According to AM05, Ga2AlAs3 (space group I-4m2) has a speed of sound (longitudinal, polycrystalline) of 5.133 km/s, a transverse sound velocity vt of the polycrystalline aggregate of 2.991 km/s and a Debye temperature ΘD from the average sound velocity of 348.0 K.
At the r²SCAN level, In2NiF4 (space group I4/mmm) (remark: not the ground state) shows a ΔEf of -1.93 eV per atom.